First-principles data

AM05 predicts that HfTiCN in P2/m, no. 10 has a density of states within about 0.2 eV of the Fermi energy of 0.297 states/eV per atom. HSE06 predicts that Ru₂Rh₃Al₅ in P4/mmm, no. 123 has a density of states within about 0.2 eV of the Fermi energy of 0.216 states/eV per atom. LDA gives W2IrCo in I4/mmm a density of states within about 0.2 eV of the Fermi energy of 0.489 states/eV per atom and a Fermi-surface average of vF of 6.508 10⁵ m/s. r2SCAN predicts that TiHfCAs in P6₃mc, no. 186 (on the lattice of TiNbCAs) has a density of states within about 0.2 eV of the Fermi energy of 0.558 states/eV per atom.